Simulation summary

crystal, system, theory, remark, result
amorphous In-Ga oxide (In:Ga = 1:1), "Ga atom (bonded to 4 O; to 5 O without the defect; 2.25 Å from the defect) at an O vacancy (charge 0; the missing O was bonded to 2 In and 1 Ga; nearest metals In at 1.6 Å, In at 1.8 Å, Ga at 2.2 Å, Ga at 3.6 Å and Ga at 3.7 Å)", LAK on r2SCAN geometries, such values missed their lab check; a learned potential made the glass, quadrupole coupling C_Q of ⁷¹Ga -16.1 MHz
gaseous RhBr(CO)⁺, "doublet, cation of: bromo(carbonyl)rhodium", ωB97M-V//ωB97X-D3(BJ), -, electronic energy of the quartet relative to the doublet 0.29 eV